Computed values

LDA gives vacancy-ordered double perovskite PtK2Br6 (remark: doubtful) a direction-averaged hole mass mh (harmonic mean) of 1.167 m₀.
PET-OMAD-S (machine-learned potential) predicts that In7P4As3 in Cm, #8 has a formation energy from the elements of -0.2 eV per atom.
PBEsol predicts that BiFeZr2Te2 in P-4m2, #115 (+1.5% (001) biaxial strain) has an ε⊥ (normal to the (001) plane) of -1.354 %.
PBEsol predicts that an ultrathin sheet of ZrTe2 (remark: without LO-TO splitting) has a highest phonon wavenumber at q = 0 (without LO–TO splitting) of 219 cm-1.
LDA predicts that 2H-WSe2 in P63/mmc, #194 (+3% (0001) biaxial strain) has a softest optical mode frequency at q = 0 (negative if unstable) of 23.77 cm-1.
RPBE gives ReSnS4 in P3m1, #156 a near-Fermi-level density of states (DOS, window half-width ≈ 0.2 eV) of 0.406 states/eV per atom, a degree of spin polarisation around EF of 76.73 % and a maximum local spin moment of 0.748 μ_B.
PBE gives ZrSnO4 in Cmmm (on the lattice of GeSnO4) a mean nearest-neighbour (NN) spacing of 1.994 angstrom and an average distance from the Zr site to its 6 nearest neighbors of 2.016 angstrom.
LDA gives In5GaN6 in P31m (+3% uniaxial strain along [1-100]) (remark: doubtful: the gap is so narrow that the bands may be crossed or inverted) a computed band gap of 0.0 eV.
PBE+D3(BJ) predicts that In2SeS in P-6m2, #187 (+1.6% (0001) biaxial strain) (remark: doubtful: the gap is so narrow that the bands may be inverted) has a direction-averaged hole mass mh (harmonic mean) of 0.102 m₀.
PBE gives Pt7IrSi8 in Pm, #6 (-1.5% (100) biaxial strain) a near-Fermi-level density of states (DOS, window half-width ≈ 0.4 eV) of 0.239 states/eV per atom, an E(ε) − E(0) of 6.738 meV atom⁻¹ and a mean biaxial stress (tension positive) of -4.887 GPa.
PBEsol gives TiKOSe in Pmm2, #25 (-1.5% (100) biaxial strain) a magnetic moment of 0.2 μ_B/atom.
PBE predicts that ScAlO3 in R3c has a bulk modulus B of 178 GPa. Measurements on ScAlO3 (orthorhombic perovskite, Pnma) find a bulk modulus of 232 GPa (298 K).
PBE+U gives Cs2Ni3SnF12 in R-3m a lattice parameter a of 7.418 angstrom and a lattice parameter c of 19.05 angstrom.
PBE gives NiPtSi2 in Pmn21, #31 (ε = +1.5% along [010], all other strain components zero) a computed band gap of 0.0 eV.
PBE+D3(BJ) predicts that Ga4K4SSe7 in P3m1, #156 has a near-Fermi-level density of states (DOS, window half-width ≈ 0.4 eV) of 0.900 states/eV per atom.
PBEsol gives Ga5CoHf in P4/mmm, #123 (remark: doubtful: it includes the strain energy of another functional's geometry) a formation energy from the elements of -0.4 eV per atom.